Simulation summary

Task: estimate the r²SCAN result for trivalent Si center back-bonded to two Si atoms and one O atom near the Si(001)/HfSiO₄ interface (0.7 Å into the Si from interface 1, the upper (001) face of Si against HfSiO4, total charge +1, reaction: Si-H + H on an anion → bare Si + H2) (remark: one path at one site in one model; the same calculation in HSE06 missed its lab check).
Answer: TS energy vs. isolated DB⁰ + H₂(g) + h⁺ at the Si VBM 0.10 eV and energy of the reaction end point, taking the isolated charge-neutral dangling bond plus H₂(g) plus a hole at the silicon VBM as zero -0.03 eV